Relaxed structures from a DFT study of the gas-phase protolysis Hf(OH)3Cl + H2O → Hf(OH)4 + HCl

They can include metastable forms and fragments. Learned potentials proposed many of the starting structures.

The reactants' complex (1 Cl, 5 H, 1 Hf and 4 O atoms, singlet), relaxed in ωB97X-D3(BJ):
11
pbc="F F F"
Hf -0.292 -0.405 -0.103
Cl 1.463 -2.066 -0.186
O -1.65 -1.225 -1.181
H -2.351 -1.735 -1.577
O 0.034 1.272 -1.124
H -0.44 1.571 -1.904
O -1.165 -0.192 1.617
H -1.066 0.285 2.441
O 1.531 0.782 0.919
H 1.611 1.481 0.247
H 2.325 0.232 0.851
